diamond cubic elemental silicon (Fd-3m), point defect Cr_i, charge +1, spin 5/2, about Td symmetry, nucleus: Si with 4 Si at 2.33 to 2.42 Å and 1 Cr at 2.47 Å, 2.47 Å from the atom with the most spin, mean of 4 alike | hybrid DFT (HSE06) | spin-up minus spin-down electron count in the atom's Voronoi cell 0.091 electrons | site-projected net spin of s character (PAW sphere) -0.004 electrons | Np↑ − Np↓ in the atom's PAW sphere 0.017 electrons | d-orbital spin population in the atom's PAW sphere 0.009 electrons
4H-carborundum, point defect Ti_i, 4H polytype, charge +2, spin 1, about C3v symmetry, nucleus: Ti with 6 C at 2.09 to 2.34 Å and 6 Si at 2.22 to 2.53 Å, part of the defect and with the most spin | r²SCAN on HSE06 geometries | spin-up minus spin-down electron count in the atom's Voronoi cell 1.089 electrons
monoclinic HfO2 (P21/c), interstitial Co, charge +2, spin 1/2, about Ci symmetry, nucleus: Hf with 7 O at 2.02 to 2.27 Å, 3.29 Å from the atom with the most spin, mean of 2 alike | DD-PBE0 on HSE06 geometries | spin-up minus spin-down electron count in the atom's Voronoi cell 0.000 electrons
α-quartz silicon(IV) oxide, point defect As_Si, charge 0, spin 1/2, about C2 symmetry, nucleus: Si with 4 O at 1.61 to 1.62 Å, 4.73 Å from the atom with the most spin, mean of 2 alike | r²SCAN on HSE06 geometries (remark: this charge is never the stable one) | spin-up minus spin-down electron count in the atom's Voronoi cell 0.000 electrons
hafnon (hafnium(IV) silicate), point defect V_Si, charge 0, spin 1, about C1 symmetry, nucleus: Si with 4 O at 1.62 to 1.64 Å, 3.08 Å from the atom with the most spin | hybrid DFT (HSE06) (remark: a lower, rearranged state exists; the state is in doubt) | spin-up minus spin-down electron count in the atom's Voronoi cell 0.000 electrons
zincblende Si0.5Ge0.5, H_i-V_Si associate, an ordered alloy, charge 0, spin 1/2, about Cs symmetry, nucleus: Si with 4 Ge at 2.39 to 2.42 Å, 5.96 Å from the atom with the most spin, mean of 2 alike | DD-PBE0 on HSE06 geometries | spin-up minus spin-down electron count in the atom's Voronoi cell 0.028 electrons
beta-trisilicon tetranitride, point defect Y_Si, charge -2, spin 1/2, about Cs symmetry, nucleus: Si with 4 N at 1.70 to 1.74 Å, 5.29 Å from the atom with the most spin, mean of 2 alike | hybrid DFT (HSE06) (remark: this charge is never the stable one) | spin-up minus spin-down electron count in the atom's Voronoi cell 0.007 electrons | site-projected net spin of s character (PAW sphere) 0.001 electrons | Np↑ − Np↓ in the atom's PAW sphere 0.002 electrons | d-orbital spin population in the atom's PAW sphere 0.002 electrons
sinoite (disilicon dinitride oxide), H_i-N_O associate, charge -1, spin 1/2, about Cs symmetry, nucleus: Si with 4 N at 1.70 to 1.82 Å, with the most spin, mean of 2 alike | DD-PBE0 on HSE06 geometries (remark: this charge is never the stable one) | spin-up minus spin-down electron count in the atom's Voronoi cell 0.230 electrons
sapphire (aluminium oxide), V_O-F_O associate, charge 0, spin 1/2, about C1 symmetry, nucleus: Al with 4 O at 1.84 to 1.97 Å and 1 F at 2.07 Å, 2.62 Å from the atom with the most spin | PBEsol on HSE06 geometries | spin-up minus spin-down electron count in the atom's Voronoi cell 0.218 electrons
rutile tin(IV) oxide (P4_2/mnm), point defect Al_Sn, charge 0, spin 1/2, about C2v symmetry, nucleus: Sn with 6 O at 2.06 to 2.09 Å, 4.14 Å from the atom with the most spin, mean of 4 alike | DD-PBE0 on HSE06 geometries | spin-up minus spin-down electron count in the atom's Voronoi cell 0.000 electrons
diamond (carbon), V_C-B_C associate, charge -1, spin 1, about C3v symmetry, nucleus: C with 3 C at 1.50 to 1.51 Å, with the most spin, mean of 3 alike | r²SCAN on HSE06 geometries | spin-up minus spin-down electron count in the atom's Voronoi cell 0.547 electrons